First-principles data

Al₂SeS (P3m1, No. 156), two-dimensional structure, 4 layers by PBE+D3(BJ) → computed min. direct gap 2.445 eV